HfSiO4 in I41/amd, Y on Hf's site next to interstitial H, charge -1, spin 1/2, about C1 symmetry, nucleus: Y with 8 O at 2.22 to 2.41 Å and 1 H at 2.71 Å, part of the defect, 2.71 Å from the atom with the most spin by DD-PBE0 on HSE06 geometries (remark: this charge is never the stable one; the isotropic part lacks core polarization) -> ⁸⁹Y isotropic hyperfine coupling constant 2.66 MHz, anisotropic ⁸⁹Y hyperfine parameter b (A∥ = a + 2b) 0.03 MHz
4H-carborundum, F<sub>i</sub>-Al<sub>Si</sub>, 4H polytype, charge -1, spin 1/2, on the hexagonal site of Si, about C1 symmetry, nucleus: Si with 1 F at 1.83 Å and 4 C at 1.90 to 1.93 Å, 1.9 Å from the atom with the most spin by hybrid DFT (HSE06) (remark: this charge is never the stable one) -> Voronoi spin population of the atom -0.007 electrons, atomic s spin population ρ<sub>s</sub> (PAW sphere) -0.002 electrons, p contribution to the site's PAW-sphere spin magnetisation -0.007 electrons, integrated d spin density inside the atomic PAW sphere 0.001 electrons
cubic nickel disilicide (NiSi<sub>2</sub>) in Fm-3m, Be<sub>Ni</sub> defect, rich limits set by the pure elements or spontaneous vacancies, ignoring other compounds by PBEsol on r2SCAN geometries (remark: not checked against measurements) -> solution energy of Be under Ni-rich conditions, relative to bulk Be 2.17 eV, solution energy of Be under Si-rich conditions, relative to bulk Be 0.82 eV
OH-terminated amorphous InGaZnO<sub>4</sub> (6.9 OH/nm²), reaction O-Hf(NEtMe)3* + H2O → O-Hf(NEtMe)2(OH)* + HNEtMe (co-reactant's ligand exchange; following O-H* + Hf(NEtMe)4 → O-Hf(NEtMe)3* + HNEtMe; the grafted Hf is bonded to two O of the surface), 1.16 nm² cell by transition-state theory on RPBE//r2SCAN+rVV10 (remark: r2SCAN+rVV10 missed its lab check on barriers; one patch of a glass that a learned potential made; the reference surface relaxed to a lower form) -> log10 of the surface reaction rate constant in s⁻¹, starting from the adsorbed state, at 400 °C 9.0
mono-H-terminated Ge(111), one H per top-layer Ge, etch step (*Ge)GeH2F + H(g) → *Ge• + GeH3F(g) (H• breaking the last Ge-Ge back bond), 1.25 nm² cell by HSE06-D3(BJ)//r2SCAN+rVV10 with a CCSD(T) cluster correction (remark: not checked against measurements) -> adsorption energy E<sub>ads</sub> prior to reaction, with negative values for exothermic adsorption 0.00 eV, ΔE<sub>r</sub> from isolated reactants to desorbed products -0.92 eV, ΔE from separated reactants to adsorbed products, prior to desorption -1.17 eV, desorption energy of the volatile product 0.26 eV
single Ti atom adsorbed at a close-packed step of Rh(100) by transition-state theory on r2SCAN+rVV10 with PBEsol's prefactor (remark: this method missed its lab check on barriers; the program warned about an electronic state; the slab's magnetism may be an artefact) -> hopping rate per path along the step edge, at its foot, at 25 °C 14 s⁻¹, hopping rate per path along the step edge, at its foot, at 100 °C 3100 s⁻¹, hopping rate per path along the step edge, at its foot, at 250 °C 1.4e+06 s⁻¹, hopping rate per path along the step edge, at its foot, at 400 °C 4.3e+07 s⁻¹
bare W(110), Cl atom (in Cl4W; bonded to W, and to 2 W of the surface) of reacted WCl6 (split into Cl4W (on W) and 2 × Cl (on W)), coverage 0.88 per nm² by r2SCAN on r2SCAN+rVV10 geometries (remark: other products may be lower) -> Cl Bader charge (ground state) -0.62 e, final-state Bader charge of Cl, including the core-hole charge -0.10 e, ΔN<sub>Bader</sub> of the adsorbate (core-hole state minus ground state, overestimates charge transfer) 0.64
alpha-quartz silicon(IV) oxide in P3<sub>2</sub>21, S<sub>O</sub> defect, charge 0, C1 symmetry, atom: the defect's S, with 2 Si as neighbours by HSE06 at r2SCAN's lattice -> highest single-atom vibrational wavenumber with all other atoms frozen 488 1/cm
unpassivated (010) face of β-Ga<sub>2</sub>O<sub>3</sub>, ordered monolayer of the carboxylic acid C5H10O2 (R-COOH → RCOO* + H*, R = butyl, H* on a surface anion), 2.91 molecules per nm², 2 per cell by r2SCAN+rVV10 on rev-vdW-DF2 geometries (remark: this kind of calculation missed its lab check; such changes were mostly too negative) -> work function shift relative to the uncoated surface, from the vacuum potential step in the absence of band bending -1.70 eV
the aqueous conversion of [Co(C2H6NO)(H2O)4]²⁺ (octahedral, singlet, ligand bound by 1 alcohol O and 1 amine N) to [Co(C2H7NO)(OH)(H2O)3]²⁺ (octahedral, quintet, ligand bound by 1 alcohol OH and 1 amine N, protonated at coordinated alcohol O), balanced by liquid water; ligand, in any protonation state: ethanolamine by ωB97M-V/SMD//B3LYP-D4 with no outer waters (remark: not checked against measurements) -> standard free energy change ΔG° at 25 °C 38.2 kJ mol⁻¹
the reaction CH3CH2OH* → CH2CH2OH* + H* on Ru(0001) precovered with 1.9 (MeCp) per nm², 1.59 nm² cell by RPBE//rev-vdW-DF2 (remark: any barrier to entering the layer is left out) -> apparent activation barrier, referenced to the gas-phase reactant 1.36 eV
adsorbate-free Ir(111), surface Ir atom (bonded to H and 9 Ir, and to Si of the adsorbate; 0.1 Å above the adsorbate-free surface's top heavy atom; one of 2 alike) beside reacted SiH2(NMe2)2 (split into C4H12N2Si (on Ir) and 2 × H (on Ir)), coverage 0.98 per nm² by r2SCAN ΔSCF on r2SCAN+rVV10 geometries (remark: its lab check passed, but had no case like this; other products may be lower) -> Ir 4f7/2 core-level binding energy relative to E<sub>F</sub> (calibrated against one experimental peak) 60.51 eV, Ir 4f7/2 core-level shift with respect to the substrate line -0.30 eV, Ir 4f7/2 CLS in the initial-state approximation, relative to the substrate peak -0.50 eV, ΔBE_final(Ir 4f7/2) vs. substrate peak 0.20 eV